Computed values

TaMo3 (space group No. 71); EAM (force field) (remark: without LO-TO splitting); highest optical phonon frequency at Γ: 260 1/cm